Task: estimate the PBEsol result for orthorhombic Y₄Sb₃S [No. 25] (+1.5% biaxial strain in the (100) plane, other dimensions held).
Answer: DOS near E_F (about ±0.2 eV) 0.371 states/eV per atom, E_strain 6.133 meV per atom and average in-plane normal stress (+ tensile, − compressive) 2.357 GPa

Task: estimate the PBEsol result for Ag2In2GaSn3 [C222] (+2% biaxial strain in the (100) plane) (remark: doubtful).
Answer: DOS near E_F (about ±0.2 eV) 0.342 states/eV per atom

Task: estimate the PBEsol result for tetragonal ScRh₂CuB [No. 123].
Answer: DOS near E_F (about ±0.2 eV) 0.330 states/eV per atom

Q: What does PBEsol give for PtAu4 [Immm]?
A: The DOS near E_F (about ±0.2 eV) is 0.388 states/eV per atom.

Q: What does OFR2 give for cubic CaCrF₆ [No. 225]?
A: The DOS near E_F (about ±0.2 eV) is 0.920 states/eV per atom, the spin polarisation in the vicinity of the Fermi level is 100 % and the maximum site-projected spin moment is 1.919 Bohr magnetons.

Q: What does vdW-DF give for SnCd4S2Te3 [I4mm] (on the lattice of SnGe4S2Te3)?
A: The DOS near E_F (about ±0.2 eV) is 0.200 states/eV per atom.

Q: What does HSE06 give for monoclinic AuSbSe [No. 12] (at 2 GPa)?
A: The DOS near E_F (about ±0.2 eV) is 0.175 states/eV per atom.

Q: What does r2SCAN give for IrRh6In [P4/mmm] (+3% uniaxial strain along [001])?
A: The DOS near E_F (about ±0.2 eV) is 0.875 states/eV per atom, the E_strain is 9.554 meV per atom and the axial stress under uniaxial loading (tensile positive) is 7.205 GPa.

Task: estimate the WC result for L12 TiAl₃ (-0.75% biaxial strain in the (001) plane).
Answer: DOS near E_F (about ±0.2 eV) 0.585 states/eV per atom, average electron speed at the Fermi level 5.227 10⁵ m/s, E_strain 1.242 meV per atom and average in-plane normal stress (+ tensile, − compressive) -1.748 GPa

Q: What does r2SCAN give for La2RhIn4Ge2 [I4/mmm]?
A: The DOS near E_F (about ±0.2 eV) is 0.411 states/eV per atom.

Task: estimate the optB88-vdW result for trigonal Nb₄W₅ [No. 164].
Answer: DOS near E_F (about ±0.2 eV) 0.534 states/eV per atom

Q: What does HSE12 give for ScCrW4 [Cm] (at 6 GPa)?
A: The DOS near E_F (about ±0.2 eV) is 0.485 states/eV per atom.

Q: What does MS-B86bl give for tetragonal CoNi₂Ge [No. 123]?
A: The DOS near E_F (about ±0.2 eV) is 0.399 states/eV per atom, the average electron speed at the Fermi level is 2.016 10⁵ m/s, the spin polarisation in the vicinity of the Fermi level is -45.89 % and the maximum site-projected spin moment is 0.839 Bohr magnetons.

Q: What does PBEsol give for orthorhombic Ba₃Cu₂O₅ [No. 71]?
A: The DOS near E_F (about ±0.2 eV) is 0.211 states/eV per atom.

Q: What does PBEsol give for monoclinic BiTeSe₃ [No. 11] (at 1.5 GPa)?
A: The DOS near E_F (about ±0.2 eV) is 0.349 states/eV per atom.

Task: estimate the PBEsol result for hexagonal close-packed Ru (+1.6% biaxial strain in the (0001) plane, other dimensions held).
Answer: DOS near E_F (about ±0.2 eV) 0.804 states/eV per atom, average electron speed at the Fermi level 6.752 10⁵ m/s, E_strain 16.52 meV per atom and average in-plane normal stress (+ tensile, − compressive) 11.94 GPa

Task: estimate the r2SCAN result for gamma-MoC [P-6m2].
Answer: DOS near E_F (about ±0.2 eV) 0.196 states/eV per atom, average electron speed at the Fermi level 5.823 10⁵ m/s, Hill-averaged shear modulus G_H 251.3 GPa, Hill-averaged Young's modulus 612.8 GPa, elastic stiffness constant C11 642.1 GPa and elastic stiffness constant C12 226.5 GPa

Task: estimate the vdW-DF-cx result for orthorhombic Ca₃LaSe₄ [No. 65].
Answer: DOS near E_F (about ±0.2 eV) 0.283 states/eV per atom

Task: estimate the LDA (VWN) result for Eu2AuGe [Fm-3m] (+0.75% shear strain between [001] and [110]).
Answer: DOS near E_F (about ±0.2 eV) 2.907 states/eV per atom, average electron speed at the Fermi level 0.931 10⁵ m/s, spin polarisation in the vicinity of the Fermi level 82.66 % and maximum site-projected spin moment 6.646 Bohr magnetons

Q: What does HSE12s give for tetragonal Au₂InSn [No. 123]?
A: The DOS near E_F (about ±0.2 eV) is 0.277 states/eV per atom.

Task: estimate the LDA result for trigonal CoAu₃Sn₄ [No. 164].
Answer: DOS near E_F (about ±0.2 eV) 0.423 states/eV per atom

Q: What does r2SCAN give for Sr3C [Cmme] (at 0.5 GPa)?
A: The DOS near E_F (about ±0.2 eV) is 0.998 states/eV per atom.

Task: estimate the vdW-DF-cx result for tetragonal Ag₂CoSiTe₄ [No. 121].
Answer: DOS near E_F (about ±0.2 eV) 0.573 states/eV per atom, spin polarisation in the vicinity of the Fermi level -59.23 % and maximum site-projected spin moment 2.138 Bohr magnetons

Task: estimate the PBEsol result for rutile TaO₂.
Answer: DOS near E_F (about ±0.2 eV) 0.397 states/eV per atom

Task: estimate the mBEEF result for tetragonal Hf₈Si [No. 139].
Answer: DOS near E_F (about ±0.2 eV) 0.814 states/eV per atom

Q: What does PBEsol+SOC give for tetragonal NpPd₂Si₂ [No. 139] (+1.2% biaxial strain in the (110) plane) (remark: not the ground state)?
A: The DOS near E_F (about ±0.2 eV) is 1.524 states/eV per atom, the maximum site-projected spin moment is 3.105 Bohr magnetons and the maximum absolute site-resolved orbital moment m_orb is 3.098 Bohr magnetons.

Q: What does r2SCAN+rVV10 give for orthorhombic Pd₆CoAl₂ [No. 69]?
A: The DOS near E_F (about ±0.2 eV) is 0.707 states/eV per atom, the spin polarisation in the vicinity of the Fermi level is -58.14 % and the maximum site-projected spin moment is 2.158 Bohr magnetons.

Q: What does rev-vdW-DF2 give for HfMoS3Te [P3m1] (on the lattice of HfZrS3Te) (remark: doubtful: the average over energy may be far from the value at the Fermi level itself, and can even change the other way)?
A: The DOS near E_F (about ±0.2 eV) is 0.556 states/eV per atom.

Q: What does PBEsol give for tetragonal YScSn₆ [No. 123]?
A: The DOS near E_F (about ±0.2 eV) is 0.586 states/eV per atom.

Q: What does HSE06 give for trigonal TaMoSi₂C₄ [No. 156]?
A: The DOS near E_F (about ±0.2 eV) is 0.287 states/eV per atom.

Task: estimate the HSE06 result for tetragonal Y₂AsP [No. 123].
Answer: DOS near E_F (about ±0.2 eV) 0.048 states/eV per atom

Task: estimate the r2SCAN result for trigonal SrCaAu₂Ga₂ [No. 164] (remark: doubtful: the k-mesh, or the interpolation on it, may be too coarse).
Answer: DOS near E_F (about ±0.2 eV) 0.527 states/eV per atom